RhCuGa<sub>6</sub> intermetallic [#65]; r2SCAN; interband ε2 (0.5 eV) 83; interband ε2 (0.75 eV) 49; interband ε2 (1 eV) 37; interband ε2 (1.25 eV) 28; interband ε2 (1.5 eV) 25; interband ε2 (2 eV) 17
Ba<sub>3</sub>Ag<sub>4</sub>Al<sub>7</sub> intermetallic [#12]; r2SCAN; interband ε2 (3 eV) 11; interband ε2 (5 eV) 3.7
Pt4AgZn8 [Pmm2]; r2SCAN; interband ε2 (3 eV) 11; interband ε2 (5 eV) 6.8
Rh3Se2 [C2/c]; r2SCAN; interband ε2 (3 eV) 18; interband ε2 (5 eV) 4.8
Mn<sub>3</sub>Al<sub>5</sub> intermetallic [#139]; r2SCAN; interband ε2 (0.5 eV) 45; interband ε2 (0.75 eV) 41; interband ε2 (1 eV) 40; interband ε2 (1.25 eV) 37; interband ε2 (1.5 eV) 28; interband ε2 (2 eV) 28
YZn<sub>2</sub>Sn<sub>2</sub> intermetallic [#63]; r2SCAN; interband ε2 (3 eV) 17; interband ε2 (5 eV) 5.8
Y2ZnGa3 [Imm2]; r2SCAN; interband ε2 (0.5 eV) 43; interband ε2 (0.75 eV) 19; interband ε2 (1 eV) 16; interband ε2 (1.25 eV) 15; interband ε2 (1.5 eV) 20; interband ε2 (2 eV) 14
Y<sub>8</sub>P<sub>3</sub>OSe<sub>4</sub> [#166]; r2SCAN; interband ε2 (3 eV) 4.3; interband ε2 (5 eV) 6.8
La<sub>2</sub>Ni<sub>2</sub>Al intermetallic [#71]; r2SCAN; interband ε2 (3 eV) 14; interband ε2 (5 eV) 5.1
strontium palladium arsenide SrPd<sub>3</sub>As<sub>2</sub> [#12]; r2SCAN; interband ε2 (3 eV) 8.2; interband ε2 (5 eV) 6.0
Ta<sub>3</sub>WMn<sub>4</sub> intermetallic [#47]; r2SCAN; interband ε2 (3 eV) 29; interband ε2 (5 eV) 17
SrMg<sub>2</sub>In<sub>3</sub> intermetallic [#194]; r2SCAN; interband ε2 (3 eV) 6.7; interband ε2 (5 eV) 2.5